DFT results

inverse Heusler Fe2CoSi (F-43m), +0.75% biaxial strain in the (001) plane / PET-OMat-S (machine-learned potential) / strain energy 1.080 meV per atom / average in-plane stress (tensile positive) 2.069 GPa
tetragonal Al3AsSb2 (I-4m2), ε_[001] = -1.5%, uniaxial / PET-OMat-S+D3(BJ) (machine-learned potential) / strain energy 1.168 meV per atom / σ (uniaxial, tension positive) -0.864 GPa
tetragonal NbCoGa2 intermetallic (P4/mmm), ε_[100] = -3%, uniaxial / HSE12s (remark: doubtful) / strain energy 7.122 meV per atom / σ (uniaxial, tension positive) -4.145 GPa
rhombohedral AlAs4Ga5P2 (R3), ε_[1-100] = +1.2%, uniaxial / r²SCAN / strain energy 1.262 meV per atom / σ (uniaxial, tension positive) 1.526 GPa
tetragonal CGeSi2 (I-42d), (001) in-plane biaxial strain of -1.5% / PBEsol / strain energy 5.119 meV per atom / average in-plane stress (tensile positive) -3.700 GPa
gold, (111) in-plane biaxial strain of -1.5% / EAM (force field) / strain energy 4.916 meV per atom / average in-plane stress (tensile positive) -3.216 GPa
rhombohedral ordered Mg0.5Zn0.5Se (R3m), (0001) in-plane biaxial strain of +3% / r²SCAN / strain energy 14.12 meV per atom / average in-plane stress (tensile positive) 3.011 GPa
rhombohedral scandium triiodide (R-3), (0001) in-plane biaxial strain of -3% / rVV10 / strain energy 10.42 meV per atom / average in-plane stress (tensile positive) -1.585 GPa
rhombohedral ordered Sn0.5Ge0.5 (R-3m), (0001) in-plane biaxial strain of -1% / GFN1-xTB (tight binding) / strain energy 1.106 meV per atom / average in-plane stress (tensile positive) -0.773 GPa
orthorhombic cadmium metaborate (Cccm), ε_[100] = -1.6%, uniaxial / r²SCAN / strain energy 3.549 meV per atom / σ (uniaxial, tension positive) -7.563 GPa
hexagonal Ag2Rb2SeTe (P-6m2), (10-10) in-plane biaxial strain of -3% / r²SCAN / strain energy 9.461 meV per atom / average in-plane stress (tensile positive) -1.643 GPa
rhombohedral magnesium indium gallium oxide MgInGaO4 (R3m), -3% biaxial strain in (0001), no Poisson relaxation / SevenNet-l3i5 (machine-learned potential) / strain energy 24.52 meV per atom / average in-plane stress (tensile positive) -11.69 GPa
tetragonal yttrium scandium indium nitride YScInN3 (I4mm), +1.6% biaxial strain in (001), no Poisson relaxation / PET-OMat-S (machine-learned potential) / strain energy 7.481 meV per atom / average in-plane stress (tensile positive) 5.418 GPa
rhombohedral Al5N2P3 (R3m), uniaxially strained by -2.4% along [11-20], zero transverse strain / r²SCAN / strain energy 5.823 meV per atom / σ (uniaxial, tension positive) -4.950 GPa
hexagonal InGaO3 (P63/mmc), +2.25% shear strain between [0001] and [11-20] / PET-OMat-S (machine-learned potential) / strain energy 1.658 meV per atom / τ_shear 1.964 GPa
chalcopyrite AgGaS2 (I-42d), +1.5% uniaxial strain along [001], other dimensions held / r²SCAN / strain energy 1.190 meV per atom / σ (uniaxial, tension positive) 1.174 GPa